trigonal P2S8Sr3 [#147] by r2SCAN+rVV10 → volume 23.5 Å³/atom
tetragonal Cl5Eu4H3 [#111] by DFT (PBE) → energy of formation -1.70 eV/atom
tetragonal AsHPaTi [#129] by r2SCAN meta-GGA → theoretical band gap 0.00 eV
orthorhombic Ge4Rh4U3 [#71] by r2SCAN meta-GGA → volume 18.9 Å³/atom
orthorhombic Mg3O12Sc2Si3 [#62] by r2SCAN meta-GGA → volume 11.2 Å³/atom
rhombohedral ordered MnSe0.5S0.5 [#166] by r2SCAN+rVV10 → largest atomic moment 4.29 μB, magnetisation 0.00 T, lead of parallel spins over the best other order -116 meV per magnetic atom
monoclinic BaO4Te [#15] by r2SCAN meta-GGA → net moment 0.00 μB/atom
orthorhombic MoPt3 [#59] by r2SCAN meta-GGA → density 18.61 g/cm³, energy above competing phases 18 meV/atom, cohesive energy 5.97 eV/atom, states at Fermi level 0.71 per eV per atom
BaNi2V2O8 [R-3] by DFT (PBE) → net moment 0.00 μB/atom
monoclinic F4FeTl [#15] by r2SCAN+U → largest atomic moment 4.03 μB, magnetisation 0.00 T, lead of parallel spins over the best other order -75 meV per magnetic atom
rhombohedral CrO6ScV2 [#146] by r2SCAN+U → energy above competing phases 30 meV/atom
triclinic Mn3O6Sb [#1] by r2SCAN+rVV10 → theoretical least direct gap 0.99 eV
cubic AgF6KNi2 [#225] by r2SCAN+U → energy of formation -2.26 eV/atom
rhombohedral ordered SmMg1.5Hg0.5 [#166] by the free ion's multiplets → free f ion's effective moment at 300 K 1.6 μB
MnAlO2(OH)2 [Pm] by r2SCAN meta-GGA → volume 8.5 Å³/atom
orthorhombic BiF6Gd [#26] by r2SCAN meta-GGA → density 7.68 g/cm³, energy above competing phases 3 meV/atom, cohesive energy 4.96 eV/atom